Calculated properties

According to DFT-r2SCAN, KAu(SO4)2 (space group C2/c) has a C11 of 68.0 GPa, a C12 of 7.3 GPa, a C13 of 16.7 GPa, a C22 of 31.4 GPa, a C23 of 8.5 GPa and a C33 of 89.5 GPa.